- SrCaMoO5 (P1): HSE06 ΔHf -2.63 eV per atom
- Al₂Ga₂BAs₅ (P1, no. 1), P1-type order, 53% pairs of dissimilar atoms: PBEsol (remark: doubtful: it relaxed to a cell whose proportions differ from the given one's by over 8%) ΔHf -0.21 eV per atom
- MoCr₂S₂Se₄ (P3m1, no. 156): rVV10 ΔHf -0.57 eV per atom
- ZnMg₅Se₃Te₃ (P3m1, no. 156), -0.75% (112̄0) biaxial strain: r²SCAN electron effective mass 0.20 m_e
- Ga₅P₂AsSb₂ (I4̄m2, no. 119), -3% (001) biaxial strain: r²SCAN (remark: doubtful) electron effective mass 0.09 m_e
- RbSrCl3 (P4/mbm): HSE06 (remark: doubtful) hole conductivity effective mass (directional harmonic mean) 1.745 m_e
- Mn₂La₃N₃P₂ (I4/mmm, no. 139): r²SCAN ΔHf -1.32 eV per atom
- rock-salt BaS (Fm-3m), +2.4% biaxial strain in the (111) plane, other dimensions held: G0W0+BSE real part of the complex refractive index at 589 nm with excitonic effects 2.226 [expt.: unstrained BaS (B1, rock salt, Fm-3m): refractive index 2.155 (at 589 nm)]